DFT results

YPt5Pd2 intermetallic (Pbam) by r2SCAN → density of states within about 0.4 eV of the Fermi level 0.992 states/eV per atom
Ca2Pd3Sb2 (calcium palladium antimonide) (C2/m) by MGGAC → density of states within about 0.4 eV of the Fermi level 0.377 states/eV per atom
BaGaSnSb3 (barium gallium tin antimonide) (P21/m) by LDA → density of states within about 0.4 eV of the Fermi level 0.237 states/eV per atom
W3Ru (Pm-3n), V substituting for W, 1 in 24 by LDA → density of states within about 0.4 eV of the Fermi level 0.964 states/eV per atom